formula; case; method; remark; result
fluorinated rutile GeO2(110), with 5.6 terminal F and 5.6 bridging F per nm²; recoil ejection of Ge from the surface, kick along the outward normal to the Ge atom, which has 4 Ge-O and 2 Ge-F bonds to the surface and lies 1.96 Å below the highest atom, 1.07 nm² cell at 0 K, one trajectory after a recoil of 17.16 eV, the departing fragment being the kicked atoms with any ligands that hung on them, less any that have broken away; r²SCAN molecular dynamics; -; "height gained by the departing fragment at t = 8.17 fs 0.53 angstrom; height gained by the departing fragment at t = 18.05 fs 1.06 angstrom; height gained by the departing fragment at t = 30.18 fs 1.57 angstrom; height gained by the departing fragment at t = 42.24 fs 2.01 angstrom; height gained by the departing fragment at t = 58.76 fs 2.54 angstrom; height gained by the departing fragment at t = 76.75 fs 3.05 angstrom"
amorphous InGaZnO4 slab, bare before 3.4 HF per nm² were added; recoil ejection of InF from the surface, one trajectory at 0 K in a 1.16 nm² cell, InF recoiling as a unit along the outward normal with 13.99 eV, with 4 In-O bonds to the surface and In 1.92 Å under the highest atom, departing fragment: kicked atoms with clinging ligands, less any broken away; r²SCAN molecular dynamics; a learned potential made the glass; "height gained by the departing fragment at t = 11.8 fs 0.52 angstrom; height gained by the departing fragment at t = 23.8 fs 1.01 angstrom; height gained by the departing fragment at t = 37.3 fs 1.50 angstrom; height gained by the departing fragment at t = 53.8 fs 2.05 angstrom; height gained by the departing fragment at t = 70.3 fs 2.50 angstrom; height gained by the departing fragment at t = 92.8 fs 3.02 angstrom"
(-111) facet of monoclinic HfO2, bare before replacement of O by 2 Cl at 1.5 nm⁻²; recoil ejection of HfCl from the surface, outward-normal kick to the whole HfCl group incl. shared ligands, 6 Hf-O, 1 Hf-Cl and 1 Cl-Hf bonds to the surface, Hf 2.49 Å below the highest atom, 1.31 nm² cell, 0 K, one trajectory, 24.13 eV recoil, departing fragment = kicked atoms plus ligands that stayed on them, minus any that broke away; r²SCAN molecular dynamics; -; "height gained by the departing fragment at t = 12.79 fs 0.59 angstrom; height gained by the departing fragment at t = 23.01 fs 1.03 angstrom; height gained by the departing fragment at t = 35.84 fs 1.55 angstrom; height gained by the departing fragment at t = 49.49 fs 2.05 angstrom; height gained by the departing fragment at t = 64.42 fs 2.57 angstrom; height gained by the departing fragment at t = 79.08 fs 3.03 angstrom"
initially bare MgO(100), then modified (O replaced by 2 F: 8.5 per nm²); recoil ejection of MgF4 from the surface, kick along the outward normal to the group MgF4 as a whole with ligands that it shared with its neighbours, which has 1 Mg-O and 6 F-Mg bonds to the surface and whose Mg is outermost, 1.41 nm² cell at 0 K, one trajectory after a recoil of 11.25 eV, the departing fragment being the kicked atoms with any ligands that hung on them, less any that have broken away; r²SCAN molecular dynamics; -; height gained by the departing fragment at t = 191.76 fs 3.50 angstrom
chlorine-modified silicon (100) (starting surface: clean, p(2×2) asymmetric dimers, amount added: 8.5 atoms/nm²); recoil ejection of Cl from the surface, kick along the outward normal to the Cl atom, which has 1 Cl-Si bond to the surface and is outermost, 1.18 nm² cell at 0 K, one trajectory after a recoil of 4.509 eV, the departing fragment being the kicked atoms with any ligands that hung on them, less any that have broken away; r²SCAN molecular dynamics; may be off, as the trajectory didn't conserve energy well; height gained by the departing fragment at t = 306.46 fs 3.50 angstrom